Task: estimate the r2SCAN ΔSCF on r2SCAN+rVV10 geometries result for a surface O atom (bonded to H and Zn, and to Zn of the adsorbate; 0.6 Å above the adsorbate-free surface's top heavy atom) beside the adsorbed product of the step O-H* + ZnEt2 → O-ZnEt* + C2H6 on hydroxylated wurtzite ZnO(0001), with 5.6 bridging OH per nm² (coverage 0.92 per nm²) (remark: its lab check passed, but had no case like this; the slab has an unscreened polarization field; the product may have lower forms).
Answer: O 1s XPS shift due to final-state effects, measured from the substrate's own peak 1.15 eV